Formula, Symmetry, Theory, Remark, ΔH_mix relative to RbCdIrCl6 (P312) and RbCdIrBr6 (P312) [meV per atom]
RbCdIrBr5Cl, P1, LAK, doubtful: it includes the strain energy of another functional's geometry, -0.996